Calculated properties

Compound  Symmetry  Functional  Formation energy [eV atom⁻¹]
MoZr$_{2}$Si$_{2}$  C2/m  PBEsol  -0.8